cubic strontium disilicide(001) surface, 6.5 Å thin film
functional: DFT-r2SCAN
mean nearest-neighbour distance: 2.625 Å
slab thickness d between the centres of the outermost atoms: 5.191 Å
minimum nearest-neighbour distance: 2.335 Å

LaIrGe3 [I4mm], (100) surface, 4.4 Å film
functional: DFT-r2SCAN
mean nearest-neighbour distance: 2.607 Å
slab thickness d between the centres of the outermost atoms: 2.906 Å
minimum nearest-neighbour distance: 2.454 Å